Calculated properties

Ba1 Gd2 O3 (P-3m1, #164) by MACE-MPA-0 (machine-learned potential) (remark: not the ground state; without LO-TO splitting) → maximum zone-center phonon frequency (no LO-TO splitting) 312 1/cm
Cu2 Mg1 Sc3 (P4/mmm, #123) by r2SCAN → mean density of states in a window of roughly ±0.2 eV centred on E$_F$ 0.623 states/eV per atom, ħω_p (directional average) 4.175 eV, free-carrier plasma energy in the ab plane 4.440 eV, Drude ħω_p (c-axis component) 3.587 eV, orientation-averaged ρλ product 13.45 10⁻¹⁶ Ω m², resistivity–mean free path product in the basal plane 12.43 10⁻¹⁶ Ω m²